Calculated properties

Cd3PbSeTe3 [Pmm2] (biaxial ε∥ = +1%, (001) plane) was studied in hybrid DFT (HSE06), where its calculated bandgap energy equals 1.69 eV.